{"compound": "α-cristobalite SiO2(101) with 4.9 single silanols per nm²", "system": "O atom (in C4H15HfN2O3Si; bonded to Si and Hf; accepting an H bond from O) of the adsorbed product of the step Hf-O-H* + SiH(NMe2)3 → Hf-O-SiH(NMe2)2* + HNMe2 (earlier: HfCl4 binds at O-H and loses Cl as HCl, then H2O replaces the grafted group's Cl with OH, releasing HCl (three times)), coverage 0.61 per nm²", "method": "r2SCAN+rVV10", "remark": "the product may have lower forms", "bond distance R(O–Si) [Å]": 1.62, "bond distance R(O–Hf) [Å]": 2.06, "H···A hydrogen-bond length (accepted from O) [Å]": 1.67, "Δz above the uppermost heavy atom of the adsorbate-free surface [Å]": 1.5}